DFT results

Q: What does RPBE//r2SCAN+rVV10 give for the reaction Al(CH3)3(g) → Al(CH3)2* + CH3* (dissociative adsorption; Al(CH3)2 goes to the Al rest atom and CH3 to the Al adatom) at an adatom and the nearest rest atom (bare Al and bare Al) on clean AlN(0001) slab with Al adatoms in 2×2 periodicity (1.00 nm² supercell) (remark: not checked against measurements)?
A: The energy change on forming the product from the separated reactants is -1.49 eV.

Task: estimate the rev-vdW-DF2//r2SCAN+rVV10 result for the etch step *NbBr4 + *Br → NbBr5(g) (the Nb is an adatom, and takes Br from the terrace) on Nb(110) whose terrace holds 0.8 Br atoms per nm² (1.23 nm² surface cell) (remark: not checked against measurements).
Answer: ΔE to the separated products 7.58 eV